clean (10$\bar{1}$0) facet of wurtzite-phase ZnO, reaction Zr(NMe2)4 → Zr(NMe2)3* + NMe2* (dissociative adsorption), cell cross-section 1.34 nm² parallel to the surface
functional: r²SCAN+rVV10
formed Zr-O bond length in the final state (FS): 2.12 Å
formed N-Zn bond length in the final state (FS): 1.92 Å